| Formula | Symmetry | System | Functional | Remark | Result |
|---|---|---|---|---|---|
| ruthenium metal | Fm$\bar{3}$m, cubic | stretched along [111] with all other stress components relaxed to a constant 8 GPa hydrostatic pressure, stress and strain in excess of their hydrostatic values | DFT (r2SCAN) | past the first instability in r2SCAN | volumetric strain at a tensile strain of 20% 13.4 %; volumetric strain at a tensile strain of 22.5% 15.0 %; volumetric strain at a tensile strain of 25% 16.6 % |
| single Re atom on unsupported 1H-phase MoTe$_{2}$ monolayer with one substitutional O at an upper-face Te site | - | adsorbed from above | r²SCAN+rVV10 | this method missed its lab check | height above the mid-plane of the sheet -0.02 Å |